| formula | symmetry | case | method | calculated band gap Eg [eV] | experiment |
|---|---|---|---|---|---|
| SrCd2F6 | C2/m | - | HSE03 | 5.48 | - |
| Mg7S2Se2Te3 | R3m | -1.5% biaxial strain in the (11-20) plane | HSE06 | 2.34 | - |
| MgZn3SeTe3 | P3m1 | on the lattice of MgCd3SeTe3 | HSE06 | 1.19 | - |
| elemental sulfur | C2/c | +1.5% biaxial strain in the (100) plane, other dimensions held | vdW-DF-C09 | 2.12 | unstrained S (native sulfur, Fddd): band gap = 2.6 eV (approximate) |
| Sn2Cd6Se6TeS | Imm2 | on the lattice of Sn2Ge6Se6TeS | PBEsol | 0.00 | - |
| C14H24N2NiO15P4 | C2/c | - | HSE06 | 4.06 | - |
| Ti2Ir7 | Fmmm | - | LDA | 0.00 | - |
| Y2Ga4AlBN8 | Amm2 | - | r2SCAN50 | 5.22 | - |
| SrPb4Se4S | Immm | - | HSE06 | 1.39 | - |
| ScSbLa2O6 | R3 | - | HSE06 | 3.66 | - |
| SrPbCl6 | R-3 | - | HSE06 | 2.69 | - |
| ordered Hf0.75Zr0.25Ru | C2/m | - | PBEsol | 0.00 | - |
| Ba3PbS4 | P4/mmm | - | WC | 1.51 | - |
| AgCdPS4 | I-4 | - | HSE06 | 3.10 | - |
| HgBe4S3Se2 | Imm2 | - | MS-PBEl | 2.21 | - |
| Zr3Ni4Ge2Si2 | Immm | +3% biaxial strain in the (010) plane | r2SCAN-L | 0.00 | - |